Calculated properties

| crystal | space group | system | functional | remark | result | expt. |
|---|---|---|---|---|---|---|
| B2 RhAl | Pm3̄m | (001) biaxial strain, ε = +0.75% | DFT (PBEsol) | - | density of states within about 0.2 eV of the Fermi energy 0.330 states/eV per atom; average Fermi velocity 5.048 10⁵ m/s; strain-induced change in total energy 1.516 meV per atom; average of the two in-plane principal stresses (tension taken as positive) 2.592 GPa | - |
| monoclinic La₂CuP₂O | C2/m | (001) biaxial strain, ε = -0.5% | DFT (PBEsol) | - | volume per atom 19 Å3/atom | - |
| monoclinic SnGa₄S₇ | Pc | - | HLE17 | - | calculated direct band gap 2.992 eV | band gap = 3.1 eV (monoclinic) |
| orthorhombic LiGe₆ | Cmcm | - | HSE06 hybrid DFT | - | calculated band gap 0.0 eV | - |
| tetragonal CdPtPd₂ | P4/mmm | - | DFT-LDA | - | density of states within about 0.2 eV of the Fermi energy 0.974 states/eV per atom; average Fermi velocity 3.761 10⁵ m/s | - |
| trigonal ordered Sn₀.₁₈₇₅Ge₀.₇₅Si₀.₀₆₂₅ | P3m1 | - | MACE-MPA-0 (machine-learned potential) | - | G_VRH 31.25 GPa; E_Hill 80.58 GPa; elastic stiffness constant C11 104.8 GPa; elastic stiffness constant C12 44.97 GPa; elastic stiffness constant C13 37.32 GPa; elastic stiffness constant C33 125.5 GPa | - |
| orthorhombic C₁₀H₆P₄O₄ | Fmmm | - | DFT-LDA | doubtful: the gap is so narrow that the bands may be inverted | hole effective mass (harmonic mean over directions) 0.199 m_e | - |
| monoclinic InGaNAs | Cm | - | r2SCAN meta-GGA | - | volume per atom 19 Å3/atom | - |
| tetragonal ordered ZnSe₀.₅Te₀.₅ | P4̄m2 | - | DFT (PBEsol) | - | lowest optical-branch frequency at the BZ center (negative for an imaginary mode) 56.87 1/cm | - |
| tetragonal In₂GaPBi₂ | I4̄m2 | under +2.4% shear between [001] and [110] | SCAN | - | density of states within about 0.2 eV of the Fermi energy 0.078 states/eV per atom | - |
| monoclinic BaSr₃Au₄Pb₄ | C2/m | same cell size and shape as BaSr₃Au₄Sn₄ | WC | - | density of states within about 0.4 eV of the Fermi energy 0.543 states/eV per atom | - |
| HfWV2C4 | C2/m | - | r2SCAN meta-GGA | - | Debye temperature derived from elastic moduli 660.8 K | - |